DFT results

Compound	Case	Functional	Remark	Ea,min (single vacancy hop, q = +2) [eV]
an O vacancy in amorphous InGaZnO4 of low density (5.53 g/cm³)	mean over sites	DD-PBE0	a learned potential made the glass; not checked against measurements	0.71